crystal; symmetry; case; functional; result
cubic aluminum (Al); Fm-3m, no. 225; brittle cleavage along a (111) sheet of Ca solutes occupying Al lattice sites, 3.63 Ca atoms/nm² (1 per 4 primitive surface cells), charge-neutral supercell, cleaved between atomic layers 2.30 Å apart; r²SCAN; cohesive stress at a rigid separation of 2.2 Å 2.31 GPa
Cu; Fm-3m; cleavage through a sheet of interstitial H in the (111) plane, 6.03 H per nm² or 1 per 3 primitive cells of the plane, neutral cell, cut between atomic planes 2.06 Å apart; r²SCAN; "cohesive stress at a rigid separation of 0.25 Å 16.6 GPa; cohesive stress at a rigid separation of 0.45 Å 19.3 GPa; cohesive stress at a rigid separation of 0.65 Å 18.0 GPa; cohesive stress at a rigid separation of 0.9 Å 14.5 GPa; cohesive stress at a rigid separation of 1.4 Å 8.12 GPa; cohesive stress at a rigid separation of 2.2 Å 2.45 GPa"
cubic silicon (Si); Fd-3m, no. 227; brittle cleavage along a (111) sheet of Sn solutes occupying Si lattice sites, 1.95 Sn atoms/nm² (1 per 4 primitive surface cells), charge-neutral supercell, cleaved between atomic layers 2.36 Å apart; r²SCAN; cohesive stress at a rigid separation of 2.2 Å 2.62 GPa